{"compound": "CrO₂", "system": "(001)-oriented film, thickness of about 7 Å, with substitution of the outermost O by S", "method": "GGA-PBE", "work function φ [eV]": 5.60}
{"compound": "Heusler ZrCu₂Al", "space_group": "No. 225", "system": "(110) facet, film thickness 4.4 Å", "method": "EAM (force field)", "surface energy σ [J/m²]": 1.63}
{"compound": "Al₄PSbAs₂", "space_group": "No. 6", "method": "PBE+D3(BJ)", "incompressibility [GPa]": 70}
{"compound": "Mg₃NF₃", "space_group": "No. 221", "system": "point defect V_F (q = 0), 28-site supercell", "method": "HSE06@PBE", "cell spin magnetic moment [μB]": 1, "largest local spin magnetic moment μ_spin [μB]": 0.020}
{"compound": "CoCuSi₂", "space_group": "No. 26", "system": "(010) facet, film thickness 16.9 Å", "method": "AM05", "remark": "doubtful: it includes the strain energy of another functional's geometry", "surface energy σ [J/m²]": 2.01}
{"compound": "ordered Ge₀.₂₅Si₀.₇₅O₂", "space_group": "No. 47", "method": "HSE06@PBE", "calculated energy gap [eV]": 5.59}
{"compound": "Na₆SbBi", "space_group": "No. 187", "system": "(112̄0) facet, film thickness 13.4 Å", "method": "GGA-PBEsol", "⟨d_NN⟩ [Å]": 3.081, "distance between the top and bottom atomic planes of the slab [Å]": 11.09, "shortest nearest-neighbor distance [Å]": 2.967}
{"compound": "ε-TiH₂", "space_group": "No. 139", "system": "point defect V_Ti (q = 0), (001)-oriented, in-plane biaxial strain of +1.6%, supercell size 24 atoms", "method": "AM05", "remark": "doubtful: the average over energy may be far from the value at the Fermi level itself, and can even change the other way", "DOS within ~0.4 eV of E_F [states/eV per atom]": 0.314}
{"compound": "MgCdSn₂O₆", "space_group": "No. 146", "system": "point defect Mgᵢ (q = 0), 40-site supercell, all Δμ = 0 relative to the elemental phases", "method": "revPBE+D3(BJ)", "remark": "doubtful: it includes the strain energy of another functional's geometry", "ΔE_f [eV]": -0.05}
{"compound": "Li2VAlO4", "space_group": "P2/m", "system": "neutral V vacancy, 32-atom cell, from the pure elements", "method": "GGA-PBE", "ΔE_f [eV]": 2.18}
{"compound": "NbWMo2S8", "space_group": "Pmm2", "system": "neutral Mo vacancy (site 1 of 2), 24-atom cell", "method": "GFN1-xTB (tight binding)", "remark": "doubtful: the cell, or its vacuum, may be too small for this result", "DOS within ~0.4 eV of E_F [states/eV per atom]": 0.263}
{"compound": "β′-MoO3", "space_group": "P21/c", "system": "neutral O interstitial, 32-atom cell", "method": "HSE06@PBE", "calculated largest energy gap near the Fermi level [eV]": 2.856, "calculated HOMO-LUMO gap [eV]": 2.856, "measured": "undoped MoO3 (Pnma): band gap = 2.9 eV"}
{"compound": "ordered W₀.₅Mo₁.₅N", "space_group": "No. 44", "system": "(100) facet, film thickness 8.4 Å", "method": "GGA-PBE", "work function φ [eV]": 4.01}
{"compound": "WSe₂", "system": "vanadium replacing W in a sheet, on 1 of 12 sublattice sites", "method": "GGA-PBEsol", "unit cell dimension a [Å]": 3.268, "thickness excluding van der Waals radii [Å]": 3.358, "average bond length at the dopant site (6 nearest neighbors) [Å]": 2.473, "change in the in-plane area per atom [%]": -0.117}
{"compound": "GaAl3PSbAs2", "space_group": "Pm", "method": "GGA-PBEsol", "calculated energy gap [eV]": 0.39}
{"compound": "Cd₃ZnTe₃Se", "space_group": "No. 160", "method": "PET-OMAD-S (machine-learned potential)", "polycrystalline shear wave velocity [km/s]": 1.649, "Debye temperature from elastic wave velocities [K]": 175.4}